Simulation summary

At the r²SCAN+rVV10 level, the (021) face of K2C2O4 (potassium oxalate) (Pbam) shows a surface energy σ of 0.4 J m-2.
At the r²SCAN+rVV10 level, the (01-12) surface of Rb3Bi2I6Br3 (P-3m1) shows a surface energy σ of 0.2 J m-2.
At the DFT (r2SCAN) level, a (100)-oriented Pb15CaTe16 surface (Im-3m) shows a surface energy σ of 0.2 J m-2.
According to r²SCAN+U+rVV10, a (11-20)-oriented Mo2Cs3Cl9 surface (P6_3/mmc) has a surface energy σ of 0.2 J m-2.
At the r²SCAN+rVV10 level, a (110)-oriented CuPbAsO4 surface (P-1) shows a surface energy σ of 0.5 J m-2.
At the DFT (r2SCAN) level, a (110)-oriented Ti4CO surface (Imma) shows a surface energy σ of 1.8 J m-2.
At the r²SCAN+rVV10 level, a (110)-oriented SnHgCu2Se3S surface (Cm) shows a surface energy σ of 0.5 J m-2.
At the DFT (r2SCAN) level, a (111)-oriented famatinite-type Cu3AsSe4 surface shows a surface energy σ of 0.3 J m-2.
At the DFT (r2SCAN) level, a (231)-oriented Ni4Nb5P4 surface (I4/m) (no spin) shows a surface energy σ of 2.1 J m-2.
According to DFT (r2SCAN), a (100)-oriented HgGd2S4 surface (Fd-3m) has a surface energy σ of 0.5 J m-2.
According to DFT (r2SCAN), a (21-31)-oriented AlRu4Ge3 surface (R3) has a surface energy σ of 2.1 J m-2.
At the DFT (r2SCAN) level, the (11-2) surface of Gd5Ru2O12 (C2/m) shows a surface energy σ of 1.0 J m-2.
At the DFT (r2SCAN) level, a (111)-oriented GaIr3La6 surface (Amm2) shows a surface energy σ of 0.7 J m-2.
At the DFT (r2SCAN) level, a (131)-oriented PtFe5 surface (Cmmm) shows a surface energy σ of 2.4 J m-2.
According to DFT-PBEsol, a (210)-oriented Ta2HfN surface (P4/nmm) has a surface energy σ of 2.6 J m-2.
At the r²SCAN+rVV10 level, the (0001) surface of GaCrTe3 (R-3) shows a surface energy σ of 0.2 J m-2.
According to DFT (r2SCAN), a (010)-oriented Y5Ge6 surface (Cmmm) has a surface energy σ of 0.8 J m-2.
At the r²SCAN+D4 level, a (001)-oriented Nb2Te surface (P2_1/m) shows a surface energy σ of 0.4 J m-2.
According to DFT (r2SCAN), a (123)-oriented Ga8Cd3Ca3 surface (Immm) has a surface energy σ of 0.7 J m-2.
According to r²SCAN+rVV10, a (130)-oriented Bi2SeS5 surface (Cmcm) (remark: perhaps lowered by a distortion) has a surface energy σ of 0.2 J m-2.
According to r²SCAN+rVV10, a (0001)-oriented BiLiGe3Te5 surface (R3m) has a surface energy σ of 0.4 J m-2.
According to DFT (r2SCAN), a (01-12)-oriented Cu6Ge surface (R-3m) has a surface energy σ of 1.5 J m-2.
At the DFT (r2SCAN) level, a (001)-oriented Zr15CuO32 surface (P1) (remark: perhaps lowered by a distortion) shows a surface energy σ of 1.4 J m-2.
At the DFT (r2SCAN) level, the (314) surface of Ti4WIr3 (I4/mmm) shows a surface energy σ of 2.7 J m-2.
At the r²SCAN+rVV10 level, the (001) surface of Y4Mg3Zn (P4/mmm) shows a surface energy σ of 1.1 J m-2.
According to DFT (r2SCAN), a (01-12)-oriented BiIn2Te surface (R-3m) has a surface energy σ of 0.4 J m-2.
According to DFT (r2SCAN), the (120) surface of Cu2CdGeSe2S2 (Pmn21) has a surface energy σ of 0.3 J m-2.
At the DFT (r2SCAN) level, a (10-11)-oriented Al2ScB6 surface (P6/mmm) shows a surface energy σ of 1.8 J m-2.
At the DFT (r2SCAN) level, the (100) surface of YMgCo2Ni2 (Imm2) shows a surface energy σ of 1.7 J m-2.
At the r²SCAN+rVV10 level, the (001) surface of Hf2Cr2C3 (C2/m) shows a surface energy σ of 2.2 J m-2.
At the DFT (r2SCAN) level, a (102)-oriented tetragonal Cu3AsS4 surface shows a surface energy σ of 0.3 J m-2.
At the DFT (r2SCAN) level, the (100) surface of V4Ga2N (I41/amd) shows a surface energy σ of 1.8 J m-2.